reaction Mo((CH3)3CNH)(NH2)* → Mo((CH3)3CNH)(NH)* + H* on Mo/N-terminated β-Mo2N(001) by rev-vdW-DF2 -> N-H separation at the saddle point for the dissociating bond 1.44 Å, absolute value of the transition-state imaginary frequency, frozen slab 1345 cm⁻¹, net Bader charge on the adsorbate in the activated complex -0.60 e, ZPE correction to E$_{a}$,fwd -0.21 eV
hydrolytic Si–N scission by the acid H$_{3}$O⁺(aq) in a Si(NH$_{2}$)$_{2}$F-NHSiH$_{3}$ cluster representing silicon nitride, 3 additional explicit water molecules, 1 M etchant, associative mechanism by ωB97M-V/SMD//B3LYP-D4 (remark: this method missed its lab check; probably overstates the barrier, as another protonated group would leave first; ωB97M-V's Si-N barriers are far below those from measured etch rates) -> gas-phase electronic energy component of the Gibbs free energy of activation at 25 °C 40.3 kJ/mol, continuum solvation contribution to ΔG‡ at 25 °C -4.6 kJ/mol, ZPE correction to the activation free energy at 25 °C -8.9 kJ/mol, ΔH‡_thermal (25 °C, excl. ZPE) -6.4 kJ/mol, −TΔS‡ at 25 °C 13.8 kJ/mol
the aqueous cleavage of the Si-Ge bond of SiH(OH)2-GeH3 (a cluster model of SiGe) by HF2⁻, 3 further explicit waters, etchant at 1 mol/L, associative path by r2SCAN-D4/SMD//B3LYP-D4 (remark: this method missed its lab check) -> Gibbs free energy of the reactant complex relative to the separated reactants at 25 °C 3.9 kJ/mol, first transition-state free energy referenced to the reactants at infinite separation (silicon–fluorine bond formation, 25 °C) 41.3 kJ/mol, free energy of intermediate 1 (adduct) at 25 °C with respect to the separated reactants 19.4 kJ/mol, ΔG of TS2 vs. separated reactants (Si–Ge cleavage, 25 °C) 27.1 kJ/mol, Gibbs free energy change at 25 °C from the separated reactants to the second intermediate, with the bond broken and a new group bonded to the central atom 0.1 kJ/mol, ΔG(TS3, 3 H transfers) vs. separated reactants at 25 °C -1.1 kJ/mol
stack of α-In2Se3-type In2S3 (fourfold side down), α-In2Se3-type In2S3 (fourfold side down) and α-In2Se3-type In2S3 (fourfold side up) (bottom to top) in AbBcA BcCaB CbAaC stacking, registry given bottom first, anions in caps by rev-vdW-DF2 (remark: not checked against measurements; rough, as the gap is nearly or fully closed) -> energy of the valence band top measured from the vacuum level above -5.593 eV, E$_{CBM}$ w.r.t. the vacuum above the top surface -5.626 eV